Simulation summary

According to r²SCAN+rVV10 with HSE06 band edges, a film of MoSi2(101) on SiO2(101) (I-42d), lattice match 3 (remark: this method failed a lab check: a barrier's change between two metals on one substrate) has an Ec − EF at the interface of 3.12 eV and an EF − Ev at the interface of 4.70 eV.
According to r²SCAN+rVV10, Cc Cu2GeS3(010) on F-43m SiC(110) has a work of separation per unit area of 2.00 J/m², a shortest nearest-neighbour distance across the interface of 1.83 Å and an interfacial dipole energy of 0.229 eV.
According to r²SCAN+rVV10, the hexagonal YSi2(11-20)/Sr4As2O(001) interface (remark: this method failed a lab check: work of separation) has a work of separation per unit area of 0.708 J/m².
At the r²SCAN+rVV10 with HSE06 band edges level, RbBr(110) grown on CuInSe2(110) shows a valence band offset Ev(film) − Ev(substrate) of -2.63 eV and a conduction band offset Ec(film) − Ec(substrate) of 1.99 eV.